Calculated properties

LiPtGa2 (Fm-3m) | r²SCAN + Boltzmann transport with electron-phonon scattering (remark: this method missed its lab check) | resistivity due to electron-phonon scattering at 295 K 10.6 μΩ cm | λ_mfp at 295 K, from ρλ/ρe-ph 10.4 nm